LAK on r2SCAN geometries predicts that AlN:Si (P6₃mc) with [Si] = 6.7×10²⁰ cm⁻³ (1.39% of Al sites) (neutral dopant superlattice, lattice fixed at the undoped r2SCAN value, Cs site, without SOC) (remark: not checked against measurements; another form is close in energy, and other methods may prefer it; other states lie between the host-like edges) has a theoretical shift in bandgap energy from the undoped to the doped crystal (host-like band edges) of 0.006 eV.